With r2SCAN, we obtain for Rh3In4 (R-3m) a near-Fermi-level density of states (DOS, window half-width ≈ 0.2 eV) of 0.477 states/eV per atom.
With optB88-vdW, we obtain for PdRh₂Ru(110) surface (P4/mmm) (7.6 Å thick) a near-Fermi-level density of states (DOS, window half-width ≈ 0.2 eV) of 1.357 states/eV per atom.